Simulation summary

| compound | symmetry | case | functional | remark | result |
|---|---|---|---|---|---|
| bond scission in Si₃H₈* yielding SiH₃SiH₂SiH₂* + H* on Si-terminated NiSi₂(111) after adsorption of an additional 15.6 Si atoms nm⁻² | - | surface cell area 1.15 nm² | RPBE//rev-vdW-DF2 | the reactant is unbound in this method, so this means little | activation barrier from the adsorbed reactant 0.92 eV |
| InSb (F-43m) with Cd on 6.25% of the In sites (9.0×10²⁰ cm⁻³) | - | periodic array of neutral dopants, at the undoped r2SCAN+rVV10 lattice, no spin-orbit coupling | r2SCAN | the same calculation in HSE06 missed its lab check | rise of the absorption edge (undoped host with as many holes in rigid bands) 0.615 eV; optical effective mass (undoped host with as many holes in rigid bands) 0.400 m_e; unscreened plasma energy (undoped host with as many holes in rigid bands) 1.76 eV |
| 3C-SiC | F-43m, #216 | Hᵢ defect, spin-polarized, total moment 1 μB at charge state 0 and 0 μB at charge state -1, not the lowest-energy structure but a metastable one at charge state 0 | HSE06 + one-dimensional multiphonon theory | one charge is never the lowest (negative U); other routes probably dominate; such values missed their lab check badly, and real capture can be far faster | direct multiphonon capture cross-section at 300 K (hole capture at charge -1) 7.1e-21 cm²; direct multiphonon capture cross-section at 150 K (hole capture at charge -1) 1.2e-20 cm²; direct multiphonon capture cross-section at 450 K (hole capture at charge -1) 6.3e-21 cm²; direct multiphonon capture coefficient at 300 K (hole capture at charge -1) 6.3e-14 cm³/s; activation energy of the capture cross-section near 300 K (hole capture at charge -1) -0.01 eV |
| beta-Ga2O3 | C2/m | C on O's site next to a vacancy of O, charge -1, spin 1/2, on the O site with 3 Ga at a mean 1.91 Å and the O site with 4 Ga at a mean 2.01 Å, about Cs symmetry, nucleus: O with 4 Ga at 1.89 to 2.06 Å, 1.89 Å from the atom with the most spin | r2SCAN on HSE06 geometries | this charge is never the stable one | quadrupole coupling eQVzz/h of ¹⁷O -2.02 MHz; net spin on the atom (in its Voronoi cell) 0.053 electrons |
| cubic diamond (C) | - | Ge_C-O_C complex, charge +1, spin 1/2, about Cs symmetry, nucleus: C with 4 C at 1.48 to 1.55 Å, 1.48 Å from the atom with the most spin, mean of 2 alike | r2SCAN on HSE06 geometries | in a test radical the isotropic part was over 25% off the all-electron value | isotropic ¹³C hyperfine coupling a -27.1 MHz; axial ¹³C hyperfine coupling b (A∥ = a + 2b) 1.48 MHz |
| ordered Mg₀.₅Zn₀.₅Se | P-4m2, #115 | Ag_Mg defect, ordered alloy | HSE06 | less sure for a partly filled d or f shell; a lower state may be missing; the host's gap may be too narrow | transition level above valence band (+1/0) 0.20 eV; transition level below conduction band (+1/0) 2.75 eV; transition level above valence band (0/-1) 0.75 eV; transition level below conduction band (0/-1) 2.19 eV |
| gaseous PtF2 | - | name: platinum difluoride | G0W0@ωB97X-D3(BJ)//ωB97X-D3(BJ) | not checked against measurements | binding energy of occupied level 1 (counted from the highest, with levels of like energy grouped) 11.2 eV; binding energy of occupied level 2 (counted from the highest, with levels of like energy grouped) 11.6 eV; binding energy of occupied level 3 (counted from the highest, with levels of like energy grouped) 12.1 eV; binding energy of occupied level 4 (counted from the highest, with levels of like energy grouped) 12.5 eV; binding energy of occupied level 5 (counted from the highest, with levels of like energy grouped) 13.1 eV; binding energy of occupied level 6 (counted from the highest, with levels of like energy grouped) 14.8 eV |
| antipolar orthorhombic Pbca HfO₂ with cation fractions of 3.12% magnesium and 6.25% tantalum | - | σ = 0, single SQS configuration, Hf₂₉Ta₂MgO₆₄ | HSE06 on r2SCAN+rVV10 geometries | not checked against measurements | energy relative to the polar Pca21 phase -12.3 meV per formula unit |
| amorphous oxide of Ga and Zn in the atomic ratio 1:5 | - | Zn atom (bonded to 4 O; 3.24 Å from the defect) at interstitial H (charge -1; as a hydroxyl; nearest metals Zn at 2.3 Å, Zn at 2.4 Å, Zn at 2.6 Å, Ga at 2.6 Å and Zn at 2.6 Å) | LAK on r2SCAN geometries | such values missed their lab check; a learned potential made the glass; metals trap two of the electrons, and in HSE06 such forms are almost never as stable as charge +1; includes a lasting rearrangement of the glass | quadrupole coupling C_Q of ⁶⁷Zn 15.5 MHz |
| bare Al(111) surface | - | band of the antisymmetric deformation of CH3 bonded to N (4 modes per cell) at the reacting site before the step SiMe3* → SiMe2* + Me* (earlier: SiMe3(NMe2) dissociates at its bond to NMe2), cell area 1.1 nm² | r2SCAN+rVV10 | such values missed their lab check in r2SCAN+rVV10 | harmonic wavenumber of the band's lowest mode 1450 cm-1; harmonic wavenumber of the band's highest mode 1488 cm-1 |
| Mn on the Si site at the tetragonal MoSi₂(110)/Si-terminated 3C-SiC(111) coincidence interface | - | substitutional at the most loosely packed Si site, 0.71 nm² per solute, 4:9 supercell matching, rotation 0.1°, in-plane strain in SiC of -2% and -2.3% | r2SCAN | not checked against measurements; an idealized interface, with no sites tried inside the SiC | segregation energy from a substitutional site in bulk MoSi2 (negative if bound) -0.55 eV |
| amorphous 4:1:1 indium-gallium-zinc oxide | - | In atom (neighbours O at 2.06, 2.10, 2.14, 2.19 and 2.45 Å; nearest metal In at 3.09 Å; 2.26 Å from the defect) at an O vacancy (charge +2; the missing O was bonded to 3 In; nearest metals In at 2.3 Å, In at 2.5 Å, In at 2.8 Å, In at 3.0 Å and In at 3.1 Å) | LAK on r2SCAN geometries | such values missed their lab check, which had only other elements; a learned potential made the glass | quadrupole coupling C_Q of ¹¹⁵In 164 MHz; field-gradient asymmetry η 0.72 |
| Mo | Im-3m, #229 | ordered alloy formed by replacing 1 out of every 16 Mo atoms with Be, Mo₁₅Be cell in Pm-3m, no net charge, uniaxial-stress tension in [100], other stress components zero | PBEsol | - | true tensile stress (at 12.5% tensile strain) 25.4 GPa; true tensile stress (at 13.8% tensile strain) 25.0 GPa; true tensile stress (at 15% tensile strain) 23.2 GPa |
| BN | P6₃/mmc, #194 | layered hexagonal structure, (10-10)[-12-10] shear, other stresses relaxed | r2SCAN+rVV10 | past the first instability in r2SCAN+rVV10 | true shear stress (at 3.5% shear strain) 12.7 GPa; true shear stress (at 7% shear strain) 25.2 GPa; true shear stress (at 10.5% shear strain) 37.4 GPa; true shear stress (at 14% shear strain) 48.9 GPa; true shear stress (at 17.5% shear strain) 59.7 GPa; true shear stress (at 21% shear strain) 69.4 GPa |
| subsurface interstitial F under the Si-terminated hexagonal MoSi₂(10-11) surface | - | F coverage 5.6 atoms/nm² (4 per cell), most weakly bound atom at its most stable subsurface site within 2.15 Å of the surface, the rest staying adsorbed | RPBE on rescaled rev-vdW-DF2 geometries | the same calculation in rev-vdW-DF2 missed its lab check on pure metals; metastable, as a structure with a displaced host atom lies lower | energy relative to F on the surface 5.02 eV |
| MgO | Fm-3m | Li on Mg's site next to Sc on Mg's site, charge +1, spin 1/2, about Cs symmetry, nucleus: O with 5 Mg at 2.06 to 2.11 Å and 1 Li at 2.07 Å, 2.99 Å from the atom with the most spin, mean of 2 alike | HSE06 | HSE06, which gave the structure, may spread the hole too far | net p spin on the atom (in its PAW sphere) 0.050 electrons |